Simulation summary

According to r2SCAN+U, CdF₂₀Mn₆Ni₃ (P2) has a volume of 12.5 Å³ per atom.
At the DFT-r2SCAN level, B₄Ir₄Y (P4₂/nmc) (without spin polarization) shows a density of 13.93 g/cm³, a cohesive energy of 6.93 eV/atom and a states at Fermi level of 0.37 per eV per atom.
According to DFT-r2SCAN, Cl₂OV (Imm2) has an energy of formation of -1.93 eV per atom. As measured, Cl2OV (Immm) has a formation enthalpy of -165 kcal/mol (298 K).
According to r2SCAN+rVV10, Cl₆Cu₃Mo (P31m) has a volume of 21.0 Å³ per atom.
According to r2SCAN+rVV10, Mg₂O₄Pt (Imma) has a density of 6.65 g/cm³, an energy above competing phases of 11 meV/atom and a cohesive energy of 5.06 eV/atom.
According to r2SCAN+U, K₂O₅Ti₂ (C2/c) has a density of 3.24 g/cm³ and an energy above competing phases of 45 meV/atom.
At the DFT-r2SCAN level, CeNiSn (Pnma) shows an energy of formation of -0.62 eV per atom.
According to DFT-r2SCAN, CaZn (Fd-3m) has an energy of formation of -0.19 eV per atom.
According to DFT-HSE06, Ag2BaSiSe4 (I-42m) has a net moment of 0.00 μB per atom.
At the DFT-HSE06 level, Zn2NI (Pnma) shows a volume of 20.1 Å³ per atom.
According to PBEsol+DMFT at 600 K, Cr₃O₈Os (Pmmm) (double counting: following, kelvin: 600) has a magnetic ions' share of the states at the poorer edge of the gap by DMFT, taken as 0 if there is no gap or a wide band sets it of 0.0 % and a mean lasting moment of the Cr atoms by DMFT of 2.8 μB.
At the DFT-PBE level, La₂MgSn₂ (P4/mbm) shows an energy of formation of -0.70 eV per atom.
According to DFT-r2SCAN, CNTi₃ (Imm2) has a bulk modulus of 200 GPa.
At the DFT (LDA) level, BiClHgS₂ (P2₁/m) shows a density of 6.82 g/cm³.
At the DFT-r2SCAN level, N₂NaTa (R-3m) (without spin polarization) shows a bulk modulus of 147 GPa.
According to DFT-r2SCAN, K₆SbTe₃V (P6₃mc) has a volume of 40.1 Å³ per atom.